Calculated properties

DFT (r2SCAN) predicts that VCo2Pt2 [Cmcm, no. 63] has a plasma frequency of 3.70 eV, a rms Fermi velocity of 3.30 ×10⁵ m/s, a resistivity times mean free path of 13.7 ×10⁻¹⁶ Ω m², a lowest plasma frequency of 2.66 eV, a highest plasma frequency of 4.26 eV and a resistivity times mean free path along best axis of 10.4 ×10⁻¹⁶ Ω m².
DFT (r2SCAN) predicts that La2MgNi9 [R3m, no. 160] has a plasma frequency of 2.18 eV, a rms Fermi velocity of 1.90 ×10⁵ m/s, a resistivity times mean free path of 21.3 ×10⁻¹⁶ Ω m², a lowest plasma frequency of 1.92 eV, a highest plasma frequency of 2.30 eV and a resistivity times mean free path along best axis of 20.0 ×10⁻¹⁶ Ω m².
DFT (r2SCAN) predicts that shandite-type Pd3Pb2S2 has a plasma frequency of 1.77 eV, a rms Fermi velocity of 3.14 ×10⁵ m/s, a resistivity times mean free path of 64.3 ×10⁻¹⁶ Ω m², a lowest plasma frequency of 1.61 eV, a highest plasma frequency of 2.05 eV and a resistivity times mean free path along best axis of 55.7 ×10⁻¹⁶ Ω m².
DFT (r2SCAN) gives CrRh2Au [P4/mmm, no. 123] a plasma frequency of 5.18 eV, a rms Fermi velocity of 4.35 ×10⁵ m/s, a resistivity times mean free path of 8.45 ×10⁻¹⁶ Ω m², a lowest plasma frequency of 3.39 eV, a highest plasma frequency of 5.87 eV and a resistivity times mean free path along best axis of 6.74 ×10⁻¹⁶ Ω m².